Simulation summary

At the DFT-PBEsol level, CuTlSSe in Pmm2, #25 shows a V/N of 23.5 Å³/atom.
According to DFT-PBEsol, SrCaSn2O6 in Fm-3m, #225 (at 7.5 GPa) has a V/N of 12.6 Å³/atom.